At the r2SCAN molecular dynamics level, the recoil ejection of Hf from the surface of amorphous HfO2 with 6.7 OH per nm², then modified (OH replaced by Cl: 3.3 per nm²) (kick along the outward normal to the Hf atom, which has 5 Hf-O and 2 Hf-Cl bonds to the surface and lies 3.39 Å below the highest atom, 1.19 nm² cell at 0 K, one trajectory after a recoil of 15.57 eV, the departing fragment being the kicked atoms with any ligands that hung on them, less any that have broken away) (remark: may be off, as the trajectory didn't conserve energy well; a learned potential made the glass) shows a force pulling the departing fragment back (at 166.49 fs) of 1.84 eV/Å, a force pulling the departing fragment back (at 210.94 fs) of 0.41 eV/Å, a force pulling the departing fragment back (at 257.84 fs) of -0.30 eV/Å, a force pulling the departing fragment back (at 309.67 fs) of 1.40 eV/Å, a force pulling the departing fragment back (at 404.06 fs) of -2.92 eV/Å and a force pulling the departing fragment back (at 458.55 fs) of -2.96 eV/Å.